{"formula": "alpha-silver aluminium oxide", "case": "Cr replacing Ag, doped with 25% chromium", "xc": "TASK", "total magnetic moment per cell [Bohr magnetons]": 5, "largest local spin magnetic moment μ_spin [Bohr magnetons]": 3.802}
{"formula": "Zr6AlC4", "sg": "P21/m", "case": "neutral Al vacancy, 44-atom cell, from the pure elements", "xc": "mBEEF", "remark": "doubtful: it includes the strain energy of another functional's geometry", "formation energy [eV]": 2.21}
{"formula": "In2GaAlO6", "sg": "P1", "case": "neutral In vacancy (4-fold site), 30-atom cell, from the pure elements", "xc": "DFT (r2SCAN)", "remark": "doubtful: two programs disagree under PBEsol", "formation energy [eV]": 7.74}
{"formula": "Rb4Au2O", "sg": "C2/m", "xc": "DFT (r2SCAN)", "average volume per atom [A^3/atom]": 32.9}